Q: What does r2SCAN meta-GGA give for Pb incorporated on the Fe sublattice in L12-ordered Fe3Pt (1 out of 24)?
A: The electronic density of states near the Fermi level (within about 0.4 eV) is 0.678 states/eV per atom, the spin polarization ratio near the Fermi energy is -67.07 %, the total spin moment per cell is 70.93 μ_B and the maximum spin magnetic moment on a single atom is 3.289 μ_B.